Simulation summary

rev-vdW-DF2 run on ordered Hf₀.₅Ti₀.₅SeTe (Pm, #6), Sb_Te defect (next to 1 Hf and 2 Ti), 1 in 8 finished: substitution energy = 1.11 eV
r2SCAN+D3(BJ) run on zinc-blende ZnSe (F-43m), (110) surface, 15.9 Å film (remark: doubtful: it includes the strain energy of another functional's geometry) finished: surface energy per unit area = 0.57 J m⁻² [experimental value: surface energy 0.6 J/m² ((110) face, fracture energy, fracture experiments)]
GGA-PBE run on CoVSi (F4̄3m, #216), (110)-oriented surface, 9.6 Å film finished: ionization potential = 4.43 eV
GGA-PBEsol run on ordered PbS₀.₆Se₀.₂Te₀.₂ (R3m, #160) finished: mean atomic volume = 27.6 A^3/atom
revTPSS run on MoNbCN (P3m1, #156), neutral v_C defect, 36-atom cell, from the pure elements (remark: doubtful: it includes the strain energy of another functional's geometry) finished: defect formation enthalpy ΔHf = 0.89 eV
GGA-PBEsol run on ordered Ca₃Sn₀.₅Ge₀.₅O (P4/mmm, #123) finished: formation energy = -1.66 eV/atom
GGA-PBE run on RuNiSi4 (P4/mmm), (101) surface, 6.4 Å film finished: work function = 4.97 eV
GGA-PBEsol run on TaMoN (P4/nmm), (100) surface, 7.7 Å film finished: average nearest-neighbor distance = 2.096 Å, slab thickness d between the centres of the outermost atoms = 6.154 Å, closest atom–atom distance = 1.987 Å
RPBE run on ZnCdGeO₄ (Imma, #74) (remark: doubtful: it includes the strain energy of another functional's geometry) finished: formation energy = -1.23 eV/atom
r2SCAN meta-GGA run on TaNbO5 (P21/m), (010) surface, 9.6 Å film finished: electron affinity (EA) = 3.99 eV
RPBE run on rock-salt CaSe (Fm3̄m, #225), (001)-oriented surface, 14.9 Å film (remark: doubtful: it includes the strain energy of another functional's geometry) finished: surface energy per unit area = 0.32 J m⁻²
HSE06 hybrid DFT run on Mg3SbBi (P3m1), under -0.8% of biaxial strain in the (0001) plane finished: calculated largest Eg near the Fermi energy = 0.690 eV, calculated highest occupied to lowest unoccupied eigenvalue gap = 0.690 eV